Computed values

Task: estimate the HSE06 on r²SCAN geometries result for an O atom (bonded to 3 Ga; 3.30 Å from the defect) at interstitial H (charge +1; as a hydroxyl; nearest metals Ga at 2.3 Å, Ga at 2.4 Å, Ga at 2.6 Å, Zn at 2.6 Å and Ga at 3.1 Å) in amorphous Ga-Zn mixed oxide with a molar Ga-to-Zn ratio of 5:1 (remark: such values missed their lab check; a learned potential made the glass).
Answer: ¹⁷O C_Q 5.84 MHz

Q: What does hybrid DFT (HSE06) give for a N-on-O substitution complexed with an In vacancy in InGaZnO4 (space group P2/m) (Ga and Zn ordered in rows, charge +1, spin 1/2, on the In site with 6 O at a mean 2.19 Å and the O site with 1 Ga and 3 In at a mean 2.15 Å, about C1 symmetry, nucleus: In with 6 O at 2.11 to 2.46 Å, 2.85 Å from the atom with the most spin) (remark: the isotropic part lacks core polarization)?
A: The ¹¹⁵In hyperfine A-tensor eigenvalue with the smallest absolute value is 64.9 MHz, the ¹¹⁵In A-tensor principal component (middle in magnitude) is 67.0 MHz and the largest-magnitude principal component of the indium-115 hyperfine interaction is 78.9 MHz.

Task: estimate the RPBE//r²SCAN+rVV10 result for the reaction NH3(g) → NH2* + H* (dissociative adsorption; NH2 goes to the Ga atom and H to the Sb atom) at two bonded surface atoms (bare Ga and bare Sb) on clean (110)-oriented GaSb surface (slab model with a 1.58 nm² lateral cell) (remark: r2SCAN+rVV10 missed its lab check on barriers).
Answer: activation energy from the adsorbed state 2.01 eV, saddle-point energy relative to the separated reactants 1.38 eV and reverse barrier 0.58 eV

Q: What does DFT (r2SCAN) give for wurtzite Al0.67Sc0.33N co-doped with Ca (4.17% of cation sites) and Ti (4.17% of cation sites) (zero stress, single Al28Sc16Ti2Ca2N48 SQS, homogeneous polarization switching via the nonpolar h-BN-like phase) (remark: not checked against measurements)?
A: The energy of the switched state relative to the initial state, with the dopant sites unchanged is 13.1 meV per formula unit and the half of the polarisation reversal 2P_s along the c-axis is 107.3 μC/cm².

Q: What does r²SCAN on r²SCAN+rVV10 geometries give for a surface O atom (bonded to Si, and to Ti of the adsorbate; level with the adsorbate-free surface's top heavy atom) beside the adsorbed product of the step O-H* + TiCl4 → O-TiCl3* + HCl on Si0.5Ge0.5(100), with OH on each dimer's Si and H on its Ge, on alternate sides of the row (coverage 0.82 per nm²) (remark: one random arrangement of the alloy; the product may have lower forms; less sure, as electrons probably drifted into a level that the hole pulls down)?
A: The O Bader charge (core-hole state, incl. hole charge) is -0.83 e.

Q: What does r²SCAN+rVV10 give for the reaction O-SbCl2* + H2S → O-SbCl(SH)* + HCl (co-reactant's ligand exchange; following O-H* + SbCl3 → O-SbCl2* + HCl; the grafted Sb is bonded to one O of the surface) on SiO2(101) surface (α-cristobalite) bearing 4.9 OH/nm² as single silanols (slab model with a 1.63 nm² lateral cell)?
A: The d(H–Cl) at the TS (bond formed) is 1.77 Å, the d(Sb–S) at the TS (bond formed) is 2.62 Å, the TS bond length of the S–H bond that is cleaved is 1.48 Å, the TS bond length of the Sb–Cl bond that is cleaved is 3.13 Å and the lower bound on the imaginary frequency of the transition state is 68 cm^-1.

Task: estimate the harmonic transition-state theory on r²SCAN+rVV10//rev-vdW-DF2 result for the fragmentation of surface-bound Ni(CH3NC(CH3)NCH2) into adsorbed atomic nickel and adsorbed CH3NC(CH3)NCH2 on the aluminum-terminated Ni2Al3(10-11) facet (remark: the same calculation in rev-vdW-DF2 missed its lab check on barriers; the saddle has no imaginary mode on a rigid slab).
Answer: log10 kf(200 °C) in s⁻¹ 4.2, log10 kf(300 °C) in s⁻¹ 5.6 and log10 kf(400 °C) in s⁻¹ 6.6

Task: estimate the PBE0-D3(BJ)/SMD//B3LYP-D4 result for the aqueous CH3C(O)OOH oxidation of Si-C in Si(OH)F2-CH3, a cluster model for low-k organosilicate glass (1 M etchant, +3 explicit H2O, multi-step oxidation) (remark: this method missed its lab check; the change with temperature is unreliable).
Answer: log10 of the Eyring rate constant per bond (s⁻¹) at 80 °C and 1 M etchant -6.5

Task: estimate the r²SCAN on HSE06 geometries result for an Al-on-Hf substitution complexed with H in an interstitial position in HfZrO4 (space group Pc) (polar orthorhombic phase, Hf and Zr in alternate (001) planes, charge -1, spin 1/2, about C1 symmetry, nucleus: Zr with 7 O at 2.07 to 2.25 Å, 3.54 Å from the atom with the most spin) (remark: hardly checked against measurements for such a metal; this charge is never the stable one; the orbital term is left out, and may be large; the isotropic part lacks core polarization; in a test radical the isotropic part was over 25% off the all-electron value).
Answer: axial hyperfine parameter b of ⁹¹Zr (defined by A∥ = a + 2b) 1.47 MHz

Task: estimate the transition-state theory on r²SCAN+rVV10 result for a Re adatom on Au(111) (remark: this method missed its lab check on barriers).
Answer: hopping rate per path in the easiest direction at 25 °C 1.6e+10 s⁻¹ and hopping rate per path in the easiest direction at 100 °C 4.2e+10 s⁻¹

Task: estimate the r²SCAN+rVV10 result for antipolar orthorhombic (Pbca) ZrO2 with Y on 3.12% of the cation sites, Gd on 3.12% of the cation sites and compensating vacancies on 1.56% of the O sites (stress-free, one quasi-random Zr30YGdO63 cell) (remark: not checked against measurements).
Answer: energy difference from the polar Pca2_1 phase, E − E(Pca2_1) -8.8 meV per formula unit

Task: estimate the r²SCAN+rVV10 result for an unsupported 6-cation-layer ZrO2 (101) slab cleaved from the tetragonal P42/nmc phase (hkl in the 3.6 × 3.6 × 5.2 Å setting, 1×2 supercell, unpassivated, 2 Al-substituted Zr sites and 1 O vacancy per 91 Å² cell, dopants in the centre of the film) (remark: not checked against measurements).
Answer: ⟨ECoN⟩ of Al 4.0, avg. bond length (Al) 1.820 Å, average q_Bader(Al) 2.50 e, Al–Al nearest-neighbour separation 5.14 Å, minimum distance between Al and the oxygen vacancy 4.06 Å and bond-vector change averaged over bonds far from the dopants 0.12 Å

Task: estimate the r²SCAN+rVV10 + harmonic transition-state theory on rescaled rev-vdW-DF2 geometries and vibrations result for diffusion of B toward the bulk at the Co/Si-terminated CoSi2(110) surface (1.2 × 10¹⁴ B atoms/cm², from the preferred adsorption site to the preferred site up to 2.15 Å below the surface) (remark: not checked against measurements).
Answer: log₁₀(k/s⁻¹) at 200 °C 7.3, log₁₀(k/s⁻¹) at 300 °C 8.3 and log₁₀(k/s⁻¹) at 400 °C 9.0

Q: What does r²SCAN+rVV10 give for the reaction Fe(acac)* + 2 F* → Fe vacancy + FeF2(acac)(g) at a top Fe atom (originally bonded to 5 F) on FeF3(01-12) at its fivefold site (1.33 nm² cell) (remark: not checked against measurements)?
A: The energy cost of releasing the etch product from the surface into the gas phase is 4.93 eV.

Q: What does optB88-vdW//rev-vdW-DF2 give for H transfer to the surface (SiH3N(CH3)2* → SiH2N(CH3)2* + H*) on the Si-terminated (112) slab of tetragonal WSi2 with a preadsorbed W layer of 18.5 atoms nm⁻² (slab area 1.24 × 10⁻¹⁴ cm² per cell) (remark: the same calculation in rev-vdW-DF2 missed its lab check on clean surfaces' barriers; the saddle has no imaginary mode on a rigid slab; the layer is metastable; it binds differently on the clean surface)?
A: The change in transition-state energy from the clean surface, with both energies relative to the gas is -2.72 eV.

Task: estimate the PBEsol + non-self-consistent spin-orbit coupling on rescaled r²SCAN geometries result for a free-standing 0.9 nm thick (100) film of HfN (space group Fm-3m) (conduction along [011] at 300 K, 4 atomic planes thick) (remark: not checked against measurements).
Answer: Sharvin conductance per unit width 12.0 G₀/nm, ballistic conductance per unit cross-sectional area 1.04 ×10¹⁵ S/m², Sharvin conductance per unit area relative to the bulk value 0.903 and ratio of electrical conductivity to that of the bulk for a common constant relaxation time 0.736

Q: What does r²SCAN+rVV10 on rev-vdW-DF2 geometries give for an ordered monolayer of the thiol C6HF5S (R-SH → RS* + ½ H2, R = pentafluorophenyl) on bare Cu(100) (remark: not checked against measurements; without the metal adatoms that real thiolates bind; a small difference, which magnifies errors)?
A: The incremental reaction energy per added molecule (2.63 → 3.16 nm⁻², negative if exothermic) is -2.3 eV and the incremental reaction energy per added molecule (3.16 → 3.94 nm⁻², negative if exothermic) is -2.5 eV.

Task: estimate the r²SCAN+rVV10 result for Zn_4 on fully CH3-terminated Si(111) (one CH3 on each top Si atom) (energetically preferred 3D or upright adsorption geometry).
Answer: shortest Zn-Zn bond length in the cluster 2.59 Å, distance to the nearest surface H atom 3.16 Å, cluster charge by Bader (QTAIM) partitioning 0.05 e, total Hirshfeld spin moment of the cluster 0.0 μB and energy to detach the cluster from the support with its shape held frozen (positive if bound) 0.32 eV

Task: estimate the rev-vdW-DF2 result for the reaction CH2C(CH)N* → CH2CCH* + N* on Al/Cu-terminated θ-CuAl2(101) (remark: the surface itself rearranges).
Answer: C-N bond length in the transition state (breaking bond) 2.05 Å, ν‡ (magnitude of the imaginary frequency, fixed slab) 399 cm^-1, q_ads(TS), net Bader charge -3.25 e and ZPVE correction to the forward barrier height -0.11 eV

Q: What does hybrid DFT (HSE06) give for a Sn-on-Y substitution in cubic Y2O3 (space group Ia-3) (charge 0, spin 1/2, on the Y site with 6 O at a mean 2.28 Å, about S6 symmetry, nucleus: Y with 6 O at 2.25 to 2.33 Å, 4.0 Å from the atom with the most spin, mean of 6 alike) (remark: this charge is never the stable one; the isotropic part lacks core polarization)?
A: The ⁸⁹Y Fermi contact coupling a_iso is -3.38 MHz and the Y-89 axial HFCC b (A∥ = a_iso + 2b) is -0.28 MHz.

Q: What does hybrid DFT (HSE06) give for tetragonal-phase Hf0.5Zr0.5O2 (P42/nmc) with substitutional carbon on 1.56% of the anion sublattice and 1.56% of oxygen sites left empty as compensating vacancies (σ = 0, single SQS configuration, Hf16Zr16CO62) (remark: not checked against measurements; the tetragonal cell is distorted, and is tetragonal only on average)?
A: The min(apc, bpc, cpc) is 5.084 Å, the median of the three pseudocubic lattice parameters is 5.084 Å and the long-axis lattice parameter of the pseudocubic cell is 5.176 Å.

Task: estimate the hybrid DFT (HSE06) result for a substitutional Na atom in cubic diamond (C) (charge -1, spin 1, about C2v symmetry, nucleus: Na with 12 C at 1.87 to 2.57 Å, part of the defect, 1.87 Å from the atom with the most spin) (remark: the isotropic part lacks core polarization).
Answer: principal ²³Na hyperfine coupling constant (smallest in magnitude) 6.90 MHz, principal component of the sodium-23 hyperfine interaction with the second-largest magnitude -8.19 MHz and principal ²³Na hyperfine coupling constant (largest in magnitude) -54.1 MHz

Q: What does DFT (LDA) give for the monoclinic P21/c phase of Hf0.5Zr0.5O2 with 1.56% uncompensated vacancies on the O sublattice (0% biaxial strain relative to the polar phase's (111) plane, lowest-energy orientation for this phase, one Hf16Zr16O63 SQS cell) (remark: not checked against measurements; the monoclinic phase is strongly distorted)?
A: The ΔE relative to the polar Pca2_1 film is 63.3 meV per formula unit.

Task: estimate the r²SCAN+rVV10 result for SiMe3(NHSiMe3) adsorbed on a free monolayer of WS2 (not dissociated, surface concentration 0.72E14 cm-2).
Answer: adsorbate net charge from Bader analysis -0.01 e and vacuum energy level shift on adsorption 0.03 eV